First-principles data

Compound; Symmetry; Case; Theory; Result
GdScCu₄; Pmma; 1 + 1 superlattice; DFT-PBEsol; "density ρ 7.802 g cm⁻³; average nearest-neighbor distance ⟨dNN⟩ 2.538 Å; unit cell dimension a 6.506 Å; length of lattice vector b 4.201 Å; lattice constant c 7.109 Å; average nearest-neighbor distance around Gd (CN = 16) 3.098 Å"
CuCo2Sn; P4/mmm; -; DFT-PBEsol; "density ρ 9.855 g cm⁻³; average nearest-neighbor distance ⟨dNN⟩ 2.588 Å; unit cell dimension a 3.784 Å; lattice constant c 3.531 Å; average nearest-neighbor distance around Cu (CN = 14) 2.748 Å"
Sc₃PS₂; Immm; -; DFT-r2SCAN; "density ρ 3.504 g cm⁻³; average nearest-neighbor distance ⟨dNN⟩ 2.601 Å; unit cell dimension a 3.716 Å; length of lattice vector b 5.245 Å; lattice constant c 11.18 Å; average nearest-neighbor distance around P (CN = 6) 2.594 Å"
Li2TaNbO4; P-6m2; 1 + 1 superlattice; DFT-r2SCAN; "density ρ 7.686 g cm⁻³; average nearest-neighbor distance ⟨dNN⟩ 2.115 Å; unit cell dimension a 2.898 Å; lattice constant c 10.45 Å; average nearest-neighbor distance around Nb (CN = 6) 2.135 Å; average nearest-neighbor distance around Ta (CN = 6) 2.142 Å"